[HSE] La-doped monoclinic Hf0.5Zr0.5O2 (P21/c) with La on 12.5% of cation sites and charge-compensating vacancies on 3.12% of O sites, fully relaxed, single Hf14Zr14La4O62 SQS (remark: not checked against measurements): mean high-frequency relative permittivity = 4.31